First-principles data

According to B3PW91, Al2WO6 (#162) (at 5 GPa) has a computed bandgap energy of 4.17 eV.
According to DFT-HSE06, YTaSb (P4/nmm) has a computed bandgap energy of 0.00 eV.
According to DFT-PBEsol, Pb2HfZrO6 (P1) has an average electron effective mass of 0.33 m₀.
At the DFT-r2SCAN level, Sr6ZrO8 (#225) (at 8 GPa) (remark: without LO-TO splitting) shows a highest-frequency Γ mode without LO–TO splitting of 594 1/cm.
At the EAM (force field) level, Pt2PdCu3 (P4/mmm) (remark: doubtful: it relaxed to a cell whose proportions differ from the given one's by over 8%; without LO-TO splitting) shows a highest-frequency Γ mode without LO–TO splitting of 241 1/cm.
At the DFT-r2SCAN level, Nb2Zr2C3 (#160) shows an atomic volume of 13.6 Å3/atom.
At the DFT-PBEsol level, Ga5PN3Sb (#44) shows a formation enthalpy of -0.16 eV atom⁻¹.
According to DFT-PBEsol, Mg2BeHgZn2S6 (#5) has a speed of sound (shear waves, polycrystal) of 2.600 km/s and a θ_D^el of 318.9 K.
At the DFT-PBEsol level, hexagonal magnesium boron nitride (+0.5% biaxial strain in the (11-20) plane) shows a computed E_g^dir of 1.292 eV.
At the DFT-PBEsol level, InRh2NiC (P4/mmm) shows a formation enthalpy of -0.14 eV atom⁻¹.
At the AM05 level, tantalum monoxide (#129) (+1.2% uniaxial strain along [001]) shows a density of states within about 0.2 eV of the Fermi energy of 0.595 states/eV per atom, a ⟨v_F⟩ of 4.302 10⁵ m/s, a strain energy E_s of 1.442 meV per atom and an axial stress under uniaxial loading (tensile positive) of 2.998 GPa.
At the DFT-PBEsol level, zinc metaborate (#66) shows an average electron effective mass of 0.53 m₀.
At the DFT-r2SCAN level, Ca2ZnSn (P4/mmm) shows a density of states within about 0.2 eV of the Fermi energy of 0.340 states/eV per atom and a ⟨v_F⟩ of 7.669 10⁵ m/s.
At the r2SCAN-L level, γ-TiCu (P4/nmm) (-1.5% biaxial strain in the (110) plane) shows a density of states within about 0.2 eV of the Fermi energy of 0.594 states/eV per atom, a ⟨v_F⟩ of 3.817 10⁵ m/s, a strain energy E_s of 5.972 meV per atom and a mean in-plane stress σ_∥ (positive = tensile) of -4.563 GPa.
According to DFT-HSE06, AlPbO3 (#162) (+1% uniaxial strain along [11-20]) has an average transverse strain of -0.271 %.
According to DFT-HSE06, LaTaN2O (Pmc21) has an atomic volume of 13.2 Å3/atom.
At the DFT-PBEsol level, RbBiSe2 (R-3m) shows an atomic volume of 31.2 Å3/atom.
At the DFT-PBEsol level, HfNb3PdIn (P1) shows a computed bandgap energy of 0.00 eV.
According to DFT-PBEsol, AgRbK2OI2 (I4mm) has a lowest zone-center optical phonon frequency (negative if imaginary) of 15.78 1/cm, a mean electronic dielectric constant ε_∞ of 3.393, a polarization-averaged long-wavelength refractive index of 1.842 and a Δn (n_e − n_o) of 0.111.
According to DFT-PBEsol, Zn4As2IBr (#82) (+1.6% biaxial strain in the (100) plane) has a lowest zone-center optical phonon frequency (negative if imaginary) of 36.32 1/cm.
According to BLYP, Hf3NbN4 (Pmmm) has an atomic volume of 12.0 Å3/atom.
According to DFT-r2SCAN, Zr2TaC2 (#15) (on the lattice of Ti2TaC2) has an electron-phonon resistivity at 300 K of 21.8 μΩ·cm.
According to Stillinger-Weber (force field), Cd3HgS2Se2 (#160) (remark: without LO-TO splitting) has a highest-frequency Γ mode without LO–TO splitting of 363 1/cm.
According to PET-OMAD-S (machine-learned potential), δ′-niobium nitride (remark: without LO-TO splitting) has a highest-frequency Γ mode without LO–TO splitting of 658 1/cm.